Simulation summary

We ran HSE06 ΔSCF on r2SCAN+rVV10 geometries on a surface Al atom (bonded to 4 O, and to Br of the adsorbate; 1.4 Å below the adsorbate-free surface's top heavy atom) beside reacted SiBr4 (split into Br3HOSi (with OH from the slab, with no bond to the surface) and Br (on Al)) on amorphous Al2O3 with 7.2 OH groups/nm² (θ = 0.90 nm⁻²) (remark: its lab check passed, but had no case like this; one small patch, and a learned potential made the glass; the surface is metastable, as it has a lower form; other products may be lower) and found that its Al 2p3/2 CLS relative to the substrate component is 0.55 eV.